Computed values

When Sn₃As (#25) is calculated with r2SCAN+rVV10, the g(EF) is 0.39 per eV per atom.
When MgCd2UO6 (P21/c) is calculated with r²SCAN, the ⟨V_Bader⟩(Mg) is 4.7 Å³, the ⟨V_Bader⟩(Cd) is 14.2 Å³, the ⟨V_Bader⟩(U) is 13.7 Å³ and the ⟨V_Bader⟩(O) is 13.0 Å³.
When Hg2SiF6 (P-1) is calculated with HSE06, the calculated smallest direct band-gap energy Eg,dir is 4.10 eV, the calculated Eg (with SOC) is 4.09 eV and the calculated minimum direct band gap with spin-orbit coupling is 4.09 eV.
We ran r²SCAN on AgZn₂GaAl (#11) and found that its formation energy from the elements is 0.05 eV atom⁻¹.
We ran r²SCAN on V₂AuC (#166) and found that its wavelength at the reflectance minimum is 740 nm and its R_min at the reflectivity dip is 56 %.
When K6Po2O (P-3m1) is calculated with r2SCAN+rVV10, the K 3p electron count per atom (filled states) is 6.0, the occupied K 3p band center relative to the valence band maximum is -13.80 eV, the Po 6p electron count per atom (filled states) is 5.3, the occupied Po 6p band center relative to the valence band maximum is -0.75 eV, the O 2p electron count per atom (filled states) is 5.4 and the occupied O 2p band center relative to the valence band maximum is -0.23 eV.
When TaNb₂Fe₅B₂ (#127) is calculated with r²SCAN, the Ta 5d electron count per atom (filled states) is 4.0, the mean energy of the filled tantalum 5d states measured from the Fermi level is -2.98 eV, the Nb 4d electron count per atom (filled states) is 4.2, the mean energy of the filled niobium 4d states measured from the Fermi level is -2.91 eV, the Fe 3d electron count per atom (filled states) is 6.9 and the mean energy of the filled iron 3d states measured from the Fermi level is -2.23 eV.
When K₃AsS₃ (#198) is calculated with r2SCAN+rVV10, the Pugh's ratio B/G is 1.94, the compressional wave velocity is 3.74 km/s, the transverse speed of sound is 2.07 km/s, the mean sound speed is 2.30 km/s, the TD is 224 K and the minimum lattice thermal conductivity κ_min is 0.47 W/mK.